First-principles data

Crystal  Symmetry  Functional  Remark  Energy relative to the R-3m structure [meV/atom]
TlInS$_{2}$-III  No. 194  r2SCAN meta-GGA  doubtful: it includes the strain energy of another functional's geometry  -2.49